[r2SCAN+SOC] Br6 Ge1 Tl1 Y1 (space group P312, no. 149): hole effective mass mh* harmonically averaged over directions = 2.777 m_e
[rVV10] ordered PtS0.75Se1.25 (space group P3m1, no. 156), +2% (0001) biaxial strain: theoretical energy gap = 0.00 eV